Simulation summary

## pristine Cu(111), ordered monolayer of the amine C8H19N (R-NH2 → RNH2*, R = octyl)
BEEF-vdW on rev-vdW-DF2 geometries results
remark: not checked against measurements; a small difference, which magnifies errors; at one density or more, not every molecule is bonded to the surface
energy change per molecule added on taking the packing density from 4.55 to 5.21 per nm² (negative if energy is released): -1.1 eV